With DFT-r2SCAN, we obtain for Rb4Pb3P4S15 in P1 a calculated density of 3.40 g/cm³, an energy above the convex hull of competing phases of 45 meV atom⁻¹ and an E_coh per atom of 3.45 eV per atom.
Calculations on IrTeI in P3m1 with DFT-HSE06 yield a computed lowest direct bandgap of 1.79 eV.